polar orthorhombic (Pca21) ZrO2 with Nb on 3.12% of the cation sites and N on 1.56% of the anion sites, stress-free, one quasi-random Zr31NbO63N cell, uniform polarization reversal with the polar and spacer layers swapping roles | r2SCAN+rVV10 (remark: not checked against measurements) | energy difference between the reversed and initial states at fixed dopant positions: 1.7 meV per formula unit | half the switched polarization along c: 54.1 μC/cm²
polar orthorhombic (Pca21) Hf0.25Zr0.75O2 with uncompensated vacancies on 6.25% of the O sites, stress-free, one quasi-random Zr24Hf8O60 cell, uniform polarization reversal through the tetragonal structure | DFT-r2SCAN (remark: not checked against measurements; an electronic state is unsure) | energy difference between the reversed and initial states at fixed dopant positions: 11.5 meV per formula unit
polar orthorhombic (Pca21) Hf0.5Zr0.5O2 with La on 6.25% of the cation sites and compensating vacancies on 1.56% of the O sites, (111) film at -2% biaxial strain, one quasi-random Hf15Zr15La2O63 cell, uniform polarization reversal with the polar and spacer layers swapping roles | DFT-PBEsol (remark: not checked against measurements) | energy difference between the reversed and initial states at fixed dopant positions: 31.9 meV per formula unit | half the switched polarization along c: 50.7 μC/cm²
Sb-doped wurtzite GaN with Sb on 4.17% of cation sites, fully relaxed, one Ga46Sb2N48 SQS, uniform switching through the layered hexagonal (P6_3/mmc) structure | DFT (LDA) (remark: not checked against measurements) | energy difference between the reversed and initial states at fixed dopant positions: 0.0 meV per formula unit | half the switched polarization along c: 131.3 μC/cm²
Pca2₁ HfO2 with 3.12% Mg on cation sites, compensated by vacancies on 1.56% of O sites, (001) film, +3% biaxial strain, Hf31MgO63 SQS cell, homogeneous polarization switching via the tetragonal phase | DFT (LDA) (remark: not checked against measurements; the tetragonal structure is no minimum here, so the path may pass by others) | energy difference between the reversed and initial states at fixed dopant positions: 8.0 meV per formula unit | half the switched polarization along c: 43.3 μC/cm²
polar orthorhombic (Pca21) Hf0.5Zr0.5O2 with Sc on 6.25% of the cation sites and Ta on 6.25% of the cation sites, stress-free, one quasi-random Hf14Zr14Sc2Ta2O64 cell, uniform polarization reversal with the polar and spacer layers swapping roles | r2SCAN+rVV10 (remark: not checked against measurements) | energy difference between the reversed and initial states at fixed dopant positions: 0.8 meV per formula unit | half the switched polarization along c: 53.9 μC/cm²
polar orthorhombic (Pca21) HfO2 with Ca on 3.12% of the cation sites and compensating vacancies on 1.56% of the O sites, (111) film at +3% biaxial strain, one quasi-random Hf31CaO63 cell, uniform polarization reversal with the polar and spacer layers swapping roles | r2SCAN+rVV10 (remark: not checked against measurements) | energy difference between the reversed and initial states at fixed dopant positions: 7.5 meV per formula unit | half the switched polarization along c: 41.6 μC/cm² | spontaneous polarisation normal to the film surface, P_s,⊥: 23.4 μC/cm²
Pca2₁ ZrO2 with 9.38% Ti on the cation sites, stress-free cell, one SQS of composition Zr29Ti3O64, uniform +P to -P reversal, polar ↔ spacer layers | DFT-r2SCAN (remark: not checked against measurements) | energy difference between the reversed and initial states at fixed dopant positions: 0.1 meV per formula unit | half the switched polarization along c: 44.3 μC/cm²